Computed values

tetragonal Ba₂InO₃F (P4/nmm) was studied in HSE06, where its E_form equals -2.6 eV atom⁻¹.

orthorhombic BaPd₂In₅ (Immm) was studied in r2SCAN, where its ρ_calc equals 7.83 g cm⁻³, its energy above the lowest-energy combination of other phases equals -3 meV/atom, its E_coh per atom equals 3.37 eV atom⁻¹ and its D(E_F) equals 0.29 per eV per atom.